[SG4] CrMo4W4 (010) surface (#69), 4.7 Å thick film: average DOS within approximately ±0.2 eV of the Fermi level = 0.955 states/eV per atom
[r2SCAN+SOC] LaYAgZn (F-43m), (110) surface, 12.9 Å film: average DOS within approximately ±0.2 eV of the Fermi level = 0.895 states/eV per atom
[DFT-r2SCAN] Sn2Ga3RhY3 (10-10) surface (#189), 18.6 Å thick film: average DOS within approximately ±0.2 eV of the Fermi level = 0.349 states/eV per atom
[rVV10] uranium dibismuthide (#129) (remark: not the ground state): average DOS within approximately ±0.2 eV of the Fermi level = 2.084 states/eV per atom, spin polarisation near the Fermi level = 79.37 %, highest spin moment of any atom = 2.042 Bohr magnetons; vs experiment: ordered moment = 2.1 μB (Cu2Sb type, for U, neutron diffraction)
[DFT-HSE06] Sc2TiAs3 (I4/mmm), (110) surface, 5.3 Å film: average DOS within approximately ±0.2 eV of the Fermi level = 0.190 states/eV per atom
[BLYP] Ir3Ni (P-6m2), (11-20) surface, 5.4 Å film: average DOS within approximately ±0.2 eV of the Fermi level = 1.677 states/eV per atom, spin polarisation near the Fermi level = -13.87 %, highest spin moment of any atom = 0.410 Bohr magnetons
[DFT-HSE06] Bi3Au3Ba (0001) surface (#176), 12.0 Å thick film: average DOS within approximately ±0.2 eV of the Fermi level = 0.231 states/eV per atom
[HISS] YCa4Se5 (110) surface (#139), 11.6 Å thick film: average DOS within approximately ±0.2 eV of the Fermi level = 0.144 states/eV per atom
[vdW-DF3-opt2] CoZr2Si2 (#12): average DOS within approximately ±0.2 eV of the Fermi level = 0.718 states/eV per atom
[DFT-HSE06] SrAg4Ge2 (Cmmm), (100) surface, 8.8 Å film (remark: doubtful): average DOS within approximately ±0.2 eV of the Fermi level = 0.328 states/eV per atom
[HSE12s+SOC] WHfN (11-20) surface (#156), 6.2 Å thick film: average DOS within approximately ±0.2 eV of the Fermi level = 0.325 states/eV per atom
[WC] Heusler InPd2Sc (110) surface (#225), 6.9 Å thick film: average DOS within approximately ±0.2 eV of the Fermi level = 0.661 states/eV per atom
[DFT-PBEsol] Zn4IrSc5 (101) surface (#123), 12.8 Å thick film: average DOS within approximately ±0.2 eV of the Fermi level = 0.854 states/eV per atom
[DFT-r2SCAN] NiRu2Mo, slab model of the (100) surface, approximately 8 Å in thickness, {11-20}-oriented in the parent hexagonal frame, cobalt in place of the outermost nickel: average DOS within approximately ±0.2 eV of the Fermi level = 1.050 states/eV per atom, spin polarisation near the Fermi level = -4.20 %, highest spin moment of any atom = 1.970 Bohr magnetons
[DFT-r2SCAN] Bi2Ti (010) surface (#70), 7.6 Å thick film: average DOS within approximately ±0.2 eV of the Fermi level = 0.691 states/eV per atom
[DFT-HSE06] Pd12Mo (001) surface (#204), 7.3 Å thick film: average DOS within approximately ±0.2 eV of the Fermi level = 0.499 states/eV per atom